DFT results

* hexagonal Bi3Ca5O12 in #189, neutral Bi vacancy defect (VBi), 40 atoms per supercell: DFT-r2SCAN DOS within ~0.4 eV of E_F 0.265 states/eV per atom
* orthorhombic AlGa3NAs3 in #25, neutral O interstitial (O_i), 32 atoms per supercell: DFT-PBEsol DOS within ~0.4 eV of E_F 0.037 states/eV per atom
* cubic Laves phase Co2Y in #227, substitutional Ta impurity at the Y site (TaY), site fraction 1/8: BEEF-vdW DOS within ~0.4 eV of E_F 1.214 states/eV per atom, spin polarization near the Fermi level -50.18 %, total spin moment per cell 13.66 Bohr magnetons, maximum local spin moment 1.122 Bohr magnetons
* La2Pd3TiSn4 in C222, In substituting for Sn (site 2 of 3), 1 in 12: DFT-PBEsol DOS within ~0.4 eV of E_F 0.582 states/eV per atom
* orthorhombic Sn4InCu3Sr2 in #21, substitutional Y impurity at the Sr site (YSr), site fraction 1/6: DFT-r2SCAN DOS within ~0.4 eV of E_F 0.276 states/eV per atom
* orthorhombic Sc5Ge3 in #69: DFT-HSE06 DOS within ~0.4 eV of E_F 0.686 states/eV per atom
* rhombohedral In3Ag3Mg in #148: optPBE-vdW DOS within ~0.4 eV of E_F 0.270 states/eV per atom
* YbHg in Pm-3m, neutral Yb vacancy, 32-atom cell: r²SCAN+D4 (remark: doubtful: the average over energy may be far from the value at the Fermi level itself, and can even change the other way) DOS within ~0.4 eV of E_F 5.154 states/eV per atom
* cubic Laves phase Al2La, neutral La vacancy defect (VLa), 24 atoms per supercell: DFT-HSE06 DOS within ~0.4 eV of E_F 0.439 states/eV per atom
* YFe2GeP in I4mm, neutral Ge-on-P antisite, 25-atom cell: LAK (remark: doubtful: the average over energy may be far from the value at the Fermi level itself, and can even change the other way) DOS within ~0.4 eV of E_F 0.646 states/eV per atom
* hexagonal Nb2ZrHf3N6 in #187, neutral N vacancy defect (VN) (next to 3 Hf and 3 Nb), 48 atoms per supercell: DFT-HSE06 DOS within ~0.4 eV of E_F 0.272 states/eV per atom
* C40 TiSi2 in #180, substitutional Ta impurity at the Ti site (TaTi), 16.7% Ta doping: DFT-r2SCAN DOS within ~0.4 eV of E_F 0.338 states/eV per atom